Calculated properties

Li$_5$PuO$_5$ [No. 12]
functional: r²SCAN+U
average volume of lithium atoms by Bader partitioning: 3.4 Å3
average volume of plutonium atoms by Bader partitioning: 14.3 Å3
average volume of oxygen atoms by Bader partitioning: 17.6 Å3

Rb$_2$CuI$_3$ [No. 15]
functional: r²SCAN+rVV10
average volume of rubidium atoms by Bader partitioning: 29.9 Å3
average volume of copper atoms by Bader partitioning: 18.3 Å3
average volume of iodine atoms by Bader partitioning: 52.6 Å3